Task: estimate the r2SCAN meta-GGA result for the 193Ir Mössbauer spectrum of Ni8RhIr2 in C2/m.
Answer: isomer shift against Ir metal (Ir) 0.73 mm/s

Task: estimate the r2SCAN meta-GGA result for the 193Ir Mössbauer spectrum of YScRhIr in F-43m.
Answer: isomer shift against Ir metal (Ir) 1.64 mm/s and quadrupole splitting (Ir) 0.00 mm/s